Calculated properties

Within v2-sregTM, La2FeRuGe2 in P21/m (2 + 2 superlattice) is found to have a calculated bandgap energy of 0.0 eV.
titanium orthosilicate in I4_1md was studied in DFT (PBEsol), where its mh* (harmonic average over directions) equals 1.539 m_e.
Within SevenNet-l3i5 (machine-learned potential), Si4N4SO in Cm is found to have a GH of 83.03 GPa, a Hill-averaged Young's modulus of 206.8 GPa, a highest Γ-point phonon frequency of the simulation cell of 997.0 1/cm, a Hill-averaged Poisson ratio of 0.245, a polycrystalline longitudinal elastic wave velocity vl of 9.360 km s⁻¹ and a transverse elastic wave velocity in the polycrystal of 5.437 km s⁻¹.
Within DFT (PBEsol), Cu2CeLaSi2 in P-6m2 (2 + 2 superlattice) is found to have a bulk modulus B of 92 GPa.
Within TM, ordered Si0.5Ge0.5S2 in P-3m1 (2 + 2 superlattice) is found to have a calculated bandgap energy of 0.8 eV.
Within HISS, Er2BiSe in R-3m is found to have a calculated bandgap energy of 0.0 eV.
ordered Mg0.5Zn0.5SnSb2 in I-4 (1 + 1 superlattice) was studied in DFT (PBEsol), where its volume per atom equals 33 A^3/atom.
Within DFT (PBEsol), GaPdNiBa in P2/m (1 + 1 superlattice) is found to have a heat of formation of -0.5 eV per atom.
Within DFT-LDA, ordered RhAl0.5Ga0.5 in R-3m (2 + 2 superlattice) is found to have a calculated bandgap energy of 0.0 eV.
Within SevenNet-l3i5 (machine-learned potential), TiNb2Cd in P42/mmc is found to have a volume per atom of 19 A^3/atom.
Within r2SCAN meta-GGA, RuC2 in Pmmn is found to have a volume per atom of 9 A^3/atom.
MnMgSe2 in P4/nmm (4 + 4 superlattice) was studied in PET-OMat-S (machine-learned potential) (remark: not the ground state), where its volume per atom equals 21 A^3/atom.